First-principles data

r2SCAN predicts that the (110) face of lanthanum(III) tungstate (La₂W₃O₁₂) [C2/c, no. 15] has a γ_surf of 0.5 J m⁻².